[r²SCAN on HSE06 geometries] β-Si₃N₄, As dopant on a Si site, charge -2, spin 1/2, about C1 symmetry, nucleus: Si with 4 N at 1.70 to 1.76 Å, 2.91 Å from the atom with the most spin (remark: this charge is never the stable one): spin-up minus spin-down electron count in the atom's Voronoi cell = 0.013 electrons
[r²SCAN on HSE06 geometries] Si, interstitial Fe atom paired with substitutional In, charge +1, spin 2, about Cs symmetry, nucleus: Si with 4 Si at 2.34 to 2.35 Å, 4.83 Å from the atom with the most spin: spin-up minus spin-down electron count in the atom's Voronoi cell = 0.025 electrons
[PBEsol on HSE06 geometries] baddeleyite-type HfO₂, O monovacancy paired with a Mg dopant on a Hf site, charge -1, spin 1/2, on the O site with 3 Hf at a mean 2.08 Å, about C1 symmetry, nucleus: Hf with 7 O at 2.05 to 2.25 Å, 3.38 Å from the atom with the most spin: spin-up minus spin-down electron count in the atom's Voronoi cell = 0.009 electrons
[HSE06] 4H-SiC (P6₃mc), C monovacancy paired with a Ti dopant on a Si site, 4H polytype, charge -1, spin 1/2, on the hexagonal site of C and the quasi-cubic site of Si, about Cs symmetry, nucleus: Ti with 3 C at 2.07 to 2.19 Å and 1 Si at 2.63 Å, part of the defect and with the most spin: spin-up minus spin-down electron count in the atom's Voronoi cell = 0.327 electrons, Ns↑ − Ns↓ in the atom's PAW sphere = 0.003 electrons, l = 1 component of the spin population in the atom's PAW sphere = 0.032 electrons, d contribution to the site's PAW-sphere spin magnetisation = 0.202 electrons
[HSE06] alpha-quartz SiO₂ (P3₂21), P dopant on a Si site paired with a F dopant on an O site, charge -1, spin 1/2, about C1 symmetry, nucleus: Si with 4 O at 1.59 to 1.63 Å, 4.38 Å from the atom with the most spin (remark: this charge is never the stable one): spin-up minus spin-down electron count in the atom's Voronoi cell = 0.007 electrons, Ns↑ − Ns↓ in the atom's PAW sphere = 0.004 electrons, l = 1 component of the spin population in the atom's PAW sphere = 0.004 electrons
[HSE06] GaN, N monovacancy paired with a Fe dopant on a Ga site, charge 0, spin 2, about Cs symmetry, nucleus: Fe with 3 N at 1.99 to 2.03 Å, part of the defect and with the most spin: spin-up minus spin-down electron count in the atom's Voronoi cell = 3.680 electrons, Ns↑ − Ns↓ in the atom's PAW sphere = 0.028 electrons, l = 1 component of the spin population in the atom's PAW sphere = 0.059 electrons, d contribution to the site's PAW-sphere spin magnetisation = 3.479 electrons
[DD-PBE0 on HSE06 geometries] sinoite (Si₂N₂O), Cu dopant on a Si site, charge -2, spin 1/2, about C1 symmetry, nucleus: Si with 1 O at 1.64 Å and 3 N at 1.65 to 1.74 Å, 2.93 Å from the atom with the most spin: spin-up minus spin-down electron count in the atom's Voronoi cell = 0.003 electrons
[r²SCAN on HSE06 geometries] rutile SnO₂ (P4₂/mnm), Sn monovacancy, charge -1, spin 1/2, about C1 symmetry, nucleus: Sn with 6 O at 1.95 to 2.10 Å, 4.43 Å from the atom with the most spin (remark: the state is in doubt): spin-up minus spin-down electron count in the atom's Voronoi cell = 0.000 electrons